DFT results

Al4PdAu (space group Cccm) / PET-OMat-S (machine-learned potential) / formation energy per atom: -0.39 eV atom⁻¹
stannous sulfide, freestanding sheet, biaxial strain ε_∥ = +3% / DFT (LDA) / EA: 3.57 eV